Simulation summary

Task: estimate the DFT (r2SCAN) result for hydrogen hopping between interstitial positions in hexagonal tantalum mononitride (P-62m) (remark: not checked against measurements).
Answer: Em along [001] (no ZPE) 2.41 eV and migration energy Em along [001] including zero-point energy 2.38 eV

Task: estimate the DFT (r2SCAN) result for O migration by the interstitial mechanism in CuAl2 (I4/mcm) (remark: not checked against measurements).
Answer: Em along [001] (no ZPE) 1.38 eV and migration energy Em along [001] including zero-point energy 1.37 eV